formula  symmetry  case  functional  remark  substitution energy [eV]
magnesium thallium tin sulfide (MgTl2SnS4)  I-42m  Ti substitutional on Sn, 1-in-4 replacement  DFT-r2SCAN  -  -2.72
BaAl4O7  C2/c  Zn substituting for Al (site 2 of 2), 1 in 8  DFT-HSE06  doubtful: it includes the strain energy of another functional's geometry  7.01
hafnium silicide (Hf3Si2)  P4/mbm  Sb substitutional on Si, 1-in-12 replacement  r²SCAN-L  doubtful: it includes the strain energy of another functional's geometry  1.12
tantalum molybdenum chromium nitride (TaMo2CrN2)  P4mm  Pb substitutional on Ta, 1-in-4 replacement  DFT-r2SCAN  doubtful: it includes the strain energy of another functional's geometry  6.66
Ga2Al3As2Sb3  R3m  Sn substitutional on Al (next to 3 As and 1 Sb), 1-in-12 replacement  DFT-r2SCAN  -  1.30
Y2Ir3Si5  C2/c  Al substituting for Si (site 1 of 3), 1 in 20  DFT-HSE06  doubtful: it includes the strain energy of another functional's geometry  0.28
titanium(IV) selenide  C2/m  In substitutional on Ti, 1-in-12 replacement  r²SCAN+D3(BJ)  -  3.04
scandium indium aluminum nitride (Sc4InAlN6)  Pmm2  Sb substitutional on N (site 1 of 6), 1-in-24 replacement  optB86b-vdW  doubtful: it includes the strain energy of another functional's geometry  7.47
Sn2Si3C2Ge3  C2  In substituting for Sn, 1 in 6  r²SCAN+rVV10  -  0.32
LaPdCuZn intermetallic  R3m  Al substitutional on Zn, 1-in-8 replacement  DFT-r2SCAN  -  -0.41
NbMo5PtAg  Pmm2  Au substituting for Ag, 1 in 4  r²SCAN+SOC  doubtful: it includes the strain energy of another functional's geometry  -1.12
strontium magnesium palladium silicide (Sr2MgPd4Si3)  P-4m2  Pb substitutional on Si (4-fold site), 1-in-12 replacement  DFT-r2SCAN  -  0.11
ilmenite-type zinc tin trioxide  R-3  Zr substitutional on Zn, 1-in-8 replacement  optB88-vdW  doubtful: it includes the strain energy of another functional's geometry  -4.01
wurtzite-stannite Cu2CdGeS4  Pmn21  Ga substituting for Ge, 1 in 4  r²SCAN+SOC  -  -0.79
Ga5Al3As8  P-4m2  Bi substituting for As (next to 1 Al and 3 Ga), 1 in 32  DFT (LDA)  doubtful: it includes the strain energy of another functional's geometry  1.14
TaIrCoAl intermetallic  P4mm  Nb substitutional on Ta, 1-in-8 replacement  TM  doubtful: it includes the strain energy of another functional's geometry  0.07
CaYPd5Si2  P4/mmm  La substituting for Y, 1 in 4  DFT-PBEsol  -  0.27
Sn2S3Se  P3m1  Cl substituting for S (site 4 of 6), 1 in 18  rev-vdW-DF2  doubtful  -0.38
Mg2Cd4Se5Te  P3m1  Zn substitutional on Mg (next to 3 Se and 1 Te), 1-in-8 replacement  PET-MAD-S 1.6 (machine-learned potential)  -  1.38
pyrite-type GeN2  Pa-3  Cd substituting for Ge, 1 in 8  MS2  doubtful: it includes the strain energy of another functional's geometry  4.11
β-gallium monoselenide  P63/mmc  B substitutional on Se, 1-in-16 replacement  r²SCAN+D3(BJ)  -  4.36
yttrium germanide (Y4Ge7)  P21  In substitutional on Ge (site 2 of 7), 1-in-28 replacement  DFT-r2SCAN  -  0.59
In3Ga2N5  I-4m2  Cd substituting for In (site 2 of 2), 1 in 15  OFR2  doubtful: it includes the strain energy of another functional's geometry  2.14
Ba4GeTeI2  P2/m  Sb substituting for Ge, 1 in 4  DFT-r2SCAN  -  -1.64